* InAl<sub>2</sub>P<sub>3</sub> [P3m1], -3.6% (0001) biaxial strain, out-of-plane dimension fixed: GGA-PBEsol hole mass (harmonic mean over directions) 0.317 m_e, energy relative to the unstrained cell 36.98 meV/atom, mean in-plane stress, positive in tension -8.038 GPa
* ZrSiO<sub>4</sub> (zirconium(IV) silicate) [F-43m]: GGA-PBE (remark: doubtful) hole mass (harmonic mean over directions) 2.117 m_e